We ran HSE06 on Zn2BeHgS2Se2 (P2, No. 3) (shear strain of +3% between the [001] and [010] directions) and found that its calculated smallest direct gap is 2.072 eV, its energy relative to the unstrained cell is 2.456 meV/atom and its shear stress is 1.233 GPa.
We ran r2SCAN+rVV10 on Nb3TiCN2 (Immm) and found that its formation energy is -1.12 eV per atom.
We ran PBEsol+SOC on In4Mn (Im-3m, No. 229) and found that its density of states within about 0.4 eV of the Fermi level is 0.419 states/eV per atom, its largest spin moment on one atom is 2.266 μB and its largest orbital moment on one atom, in size is 0.003 μB.
When Ta2ZrMoP4 (P3m1) is calculated with PET-MAD-S 1.6 (machine-learned potential) (remark: without LO-TO splitting), the highest zone-center phonon frequency is 401 cm⁻¹.
When In4TlI5 (Immm, No. 71) is calculated with PBEsol, the formation energy is -0.58 eV per atom.
We ran r2SCAN on Ba2RuInO6 (Fm-3m) (remark: not the ground state) and found that its mean electron effective mass is 1.61 electron masses.
When MgPdGa (I4mm) is calculated with PBEsol, the bulk modulus is 92 GPa.
We ran PBEsol+D3 on ZnSiN2 (R3m, No. 160) and found that its calculated band gap is 0.83 eV.
When MnZrSr2O6 (Fm-3m, No. 225) is calculated with vdW-DF (remark: not the ground state), the largest spin moment on one atom is 2.648 μB.
We ran PET-MAD-S 1.6 (machine-learned potential) on InAgZr2 (P4/mmm, No. 123) and found that its shear modulus (Hill average) is 34.64 GPa, its Young's modulus (Hill average) is 92.59 GPa, its elastic constant C11 is 120.6 GPa, its elastic constant C12 is 78.82 GPa, its elastic constant C13 is 82.46 GPa and its elastic constant C33 is 119.9 GPa.
When ordered Sn0.25Si0.75 (P3m1, No. 156) (at a pressure of 1 GPa) is calculated with AM05, the calculated band gap is 0.00 eV.
When Sc3As2 (R-3m, No. 166) is calculated with optB88-vdW, the density of states within about 0.2 eV of the Fermi level is 0.899 states/eV per atom.
We ran HSE06 on ZrAl3 (P4/mmm, No. 123) (in the unit cell of Mg3Zr) and found that its calculated band gap is 0.00 eV. When unstrained ZrAl3 (tetragonal, I4/mmm) is measured, the band gap is 0 eV (a metal, no gap).
When CuTi2Ge (P4/mmm, No. 123) is calculated with PET-OMat-S (machine-learned potential) (remark: without LO-TO splitting), the highest zone-center phonon frequency is 313 cm⁻¹.
When PtTiSi (F-43m, No. 216) (at a pressure of 6 GPa) is calculated with PBEsol on HSE06 bands with spin–orbit coupling, the electron mobility at 300 K (mean over directions) is 281.9 cm²/(V s) and the hole mobility at 300 K (mean over directions) is 68.01 cm²/(V s).
We ran PET-OMAD-S (machine-learned potential) on ZrScN (P3m1, No. 156) and found that its volume is 15.7 Å³ per atom.
We ran SCAN+rVV10 on Nb3TiC4 (Pm-3m, No. 221) and found that its volume is 10.9 Å³ per atom.
When B5N2P2As (I-4m2) is calculated with PBEsol, the volume is 9.5 Å³ per atom.
When Pd (Cmcm, No. 63) is calculated with PBEsol, the lattice constant a is 2.737 Å, the lattice constant b is 4.730 Å, the lattice constant c is 9.011 Å, the density is 12.12 g/cm³, the mean distance to the nearest neighbour is 2.732 Å and the mean distance from Pd to its 12 nearest neighbours is 2.742 Å. Experiment gives Pd (Fm-3m) a density of 12.01 g/cm³ (293 K).
When ordered Hg0.5Zn0.5S0.5Se0.5 (R3m, No. 160) (-1% (0001) biaxial strain) is calculated with Stillinger-Weber (force field) (remark: without LO-TO splitting), the highest zone-center phonon frequency is 429 cm⁻¹.
When Nb6MoW5 (Imm2) is calculated with HSE06, the density of states within about 0.4 eV of the Fermi level is 0.617 states/eV per atom and the energy of mixing from NbW and NbMo in the Fd-3m structure is -0.434 meV/atom.
We ran HSE06 on FeLiO2 (C2/m, No. 12) and found that its net magnetic moment is 1.25 μB per atom.
When AlInScN3 (P3m1, No. 156) (-0.75% strain applied along the [1-100] axis) is calculated with r2SCAN, the volume is 10.8 Å³ per atom.
When BaSrO4 (Cmmm) is calculated with PBEsol, the volume is 14.9 Å³ per atom.